First-principles data

According to HSE06 hybrid DFT, the F-decorated V_O near the interface of SiO2 on Si0.75Ge0.25(001) strained to match Si (Si0.75Ge0.25 side of interface 1, d = 0.3 Å) (remark: one site in one model; not checked against measurements) has a binding energy (positive if bound) relative to interstitial F 8.4 Å into the Si0.75Ge0.25 (Fermi level at the VBM of Si0.75Ge0.25) of 1.86 eV, a binding energy (positive if bound) relative to interstitial F 8.4 Å into the Si0.75Ge0.25 (Fermi level at mid-gap of Si0.75Ge0.25) of 1.86 eV and a binding energy (positive if bound) relative to interstitial F 8.4 Å into the Si0.75Ge0.25 (Fermi level at the CBM of Si0.75Ge0.25) of 1.64 eV.